formula & symmetry & system & method & remark & result \\
\hline
Cr/1H-MoSe$_{2}$ free-standing monolayer with a four-Se vacancy cluster made of two adjacent empty columns (one Cr atom) & - & - & rev-vdW-DF2 on r²SCAN+rVV10 geometries & not checked against measurements; assumes that the spin changes freely; leaving the opening costs more; this method shows no barrier at that structure & out-of-plane migration barrier through the layer from the landing site -0.17 eV \\
ferroelectric orthorhombic hafnia & - & N$_\text{O}$-Sc$_\text{Hf}$ associate, in its lowest form at each charge & DD-r²SCAN & the supercell may bias an open shell's anisotropy; not checked against measurements & lowest eigenvalue of the elastic dipole tensor in charge state +3, with the Fermi level at the VBM (positive for lattice expansion) 2.2 eV; median eigenvalue of P$_{ij}$ for q = +3 and E$_{F}$ = E$_{v}$ (positive = lattice expansion) 10.4 eV; P$_{1}$ in the +3 charge state for E$_{F}$ = E$_{v}$ (elastic dipole principal values ordered P$_{1}$ ≥ P$_{2}$ ≥ P$_{3}$, positive for dilatation of the crystal) 17.2 eV \\
Al(C2H5)2(hfac) adsorbed on Al/Cu-terminated η2-CuAl(001) (axes b < c < a) & - & hfac: hexafluoroacetylacetonate & detailed balance with unit sticking on r²SCAN+rVV10//rev-vdW-DF2 & the same calculation in rev-vdW-DF2 missed its lab check on binding energies & desorption rate constant at 200 °C, log10(k/s⁻¹) -12.7; desorption rate constant at 300 °C, log10(k/s⁻¹) -7.0; desorption rate constant at 400 °C, log10(k/s⁻¹) -3.0 \\
hexagonal lanthana & - & Hf$_\text{La}$-Y$_\text{La}$ associate, charge +1, on the O site with 4 La at 2.37 to 2.45 Å & DFT (r2SCAN) & such values missed their lab check, which had only other elements & initial-state La 3d core-level binding energy shift relative to the pristine crystal for an atom 3.1 Å from the defect center 0.07 eV; initial-state E$_{B}$(defective) − E$_{B}$(pristine) for La 3d, averaged over 2 atoms 3.6 Å from the defect center 0.11 eV; initial-state La 3d core-level binding energy shift relative to the pristine crystal for an atom 3.9 Å from the defect center 0.28 eV; initial-state La 3d core-level binding energy shift relative to the pristine crystal for an atom 4.0 Å from the defect center 0.27 eV; initial-state La 3d core-level binding energy shift relative to the pristine crystal for an atom 4.3 Å from the defect center 0.28 eV; initial-state La 3d core-level binding energy shift relative to the pristine crystal for an atom 4.4 Å from the defect center 0.29 eV \\
substitutional Y on the Hf site in the Mo(110)/m-HfO$_{2}$(010)/Mo(110) metal–insulator–metal stack & - & 2.6 Å from the electrode's outer plane at interface 1, at a site bonded to 1 Mo + 5 O, 9.4×10¹³ per cm² & hybrid DFT (HSE06) & one site in one model; a hybrid's energy for a metal is a doubtful reference; not checked against measurements & formation enthalpy at the electrode's Fermi level, hcp yttrium and hcp hafnium references -0.42 eV \\
Ni2Al3 & P-3m1 & Na on Ni's site & PBEsol on r²SCAN geometries & not checked against measurements & solution energy of Na relative to bulk Na and bulk Ni 4.12 eV \\
α-cristobalite SiO2(101) with 4.9 single silanols per nm² & - & C atom (in a molecule with no bond to the surface; bonded to 3 H and N; one of 4 alike) of intact adsorbed SiH2(NMe2)2, coverage 0.61 per nm² & PBEsol ΔSCF on r²SCAN+rVV10 geometries & its lab check passed, but had no case like this & BE(C 1s) relative to E$_{vac}$ of the surface prior to adsorption (single-line experimental calibration) 291.60 eV \\
amorphous Ta2O5 & - & reaction Ta-O + CH3OH → Ta-OCH3 + H-O of one molecule with one Ta-O bond, lowest found in a search over such bonds & r²SCAN on r²SCAN+rVV10 geometries & the same calculation in r2SCAN+rVV10 missed its lab check on reaction energies; a learned potential made the glass; the search is unsure in glasses with a metal; the attacked bond doesn't fully break & product-state energy with the free molecule plus empty glass as the zero of energy (negative = more stable) -0.26 eV \\
cubic tantalum metal (Ta) & Im-3m & random distribution of Mo on the Ta sublattice, 12.0 per 100 lattice sites, atoms at rest, averaged over directions & LDA + Kubo-Greenwood on PBEsol geometries & spin-orbit coupling, which is left out, would probably raise it & ρ$_{res}$ 7.8 μΩ cm; ratio of residual resistivity ρ$_{0}$ to defect content 0.65 μΩ cm per % of sites \\
inward diffusion of N at the Si-terminated tetragonal WSi2(112) surface & - & the most weakly bound atom of an adsorbed layer of 4.8 N atoms/nm² (4 per cell), with the others left on the surface, from its most stable site on the surface to that up to 2.15 Å deep & r²SCAN+rVV10 + harmonic transition-state theory on rescaled rev-vdW-DF2 geometries and vibrations & not checked against measurements; the saddle leads to a state with a displaced host atom & common logarithm of the first-order rate constant (s⁻¹) at 200 °C -8.8; common logarithm of the first-order rate constant (s⁻¹) at 300 °C -5.0; common logarithm of the first-order rate constant (s⁻¹) at 400 °C -2.3 \\
O vacancy with added Cl near the Al$_{2}$O$_{3}$/Si(001) interface & - & 0.2 Å into the amorphous Al2O3 from interface 1, the upper (001) face of Si against Al2O3 & DFT (r2SCAN) & one site in one model; not checked against measurements & E(products) − E(reactants) for passivation by atom exchange with molecular Cl$_{2}$, with ε$_{F}$ at silicon midgap -0.49 eV; passivation energy with HCl, releasing 1/2 H$_{2}$ (negative if exothermic, Fermi level at Si midgap) 0.48 eV \\
Al(N(CH$_{3}$)$_{2}$)Br$_{2}$ adsorbed on the aluminum-terminated (110) face of D0₂₃-type ZrAl$_{3}$ & - & - & r²SCAN+rVV10//rev-vdW-DF2 & the same calculation in rev-vdW-DF2 missed its lab check on binding energies & ΔG of adsorption at 200 °C and a pressure of 10 Pa, harmonic adsorbate model -1.45 eV; ΔG of adsorption at 300 °C and a pressure of 10 Pa, harmonic adsorbate model -1.16 eV; ΔG of adsorption at 400 °C and a pressure of 10 Pa, harmonic adsorbate model -0.87 eV \\
wurtzite Al$_{0.75}$Sc$_{0.25}$N carrying Hf on the cation sublattice at 4.17% site occupancy and C on the anion sublattice at 4.17% site occupancy & - & stress-free, one quasi-random Al34Sc12Hf2C2N46 cell, uniform polarization reversal through the layered hexagonal structure & DFT (r2SCAN) & the same calculation in r2SCAN+rVV10 missed its lab check; real films switch at far lower fields & intrinsic coercive field from max. dE/dP along the path, forward switching 15.5 MV/cm; intrinsic coercive field for backward switching, from the steepest slope of the energy path 16.1 MV/cm \\
bilayer of one GaSe-type InTe layer on one polar α-In$_{2}$Se$_{3}$-type Ga$_{2}$Se$_{3}$ layer & - & √3×√3 on 2×2 cells, rotated by 30°, the polar layer strained to fit, the polar layer's dipole away from GaSe-type InTe, which lies on its sixfold side & rev-vdW-DF2 & not checked against measurements & valence band offset (GaSe-type InTe's edge minus the polar layer's) 0.359 eV; valence band edge of GaSe-type InTe relative to the vacuum below the polar layer -4.569 eV \\
HfB2 & P6/mmm & Mn on B's site & DFT (r2SCAN) & not checked against measurements; may not be converged with the cell's size & solution energy of Mn relative to bulk Mn and bulk B 5.13 eV \\
Al-substituting Cl at the [001] symmetric tilt Σ5 (310) grain boundary in CsCl-type IrAl & - & substituting on the most open Al site, one solute atom per 0.85 nm² & DFT (r2SCAN) & not checked against measurements & segregation energy relative to a substitutional site in bulk IrAl (negative = favorable segregation) -1.91 eV \\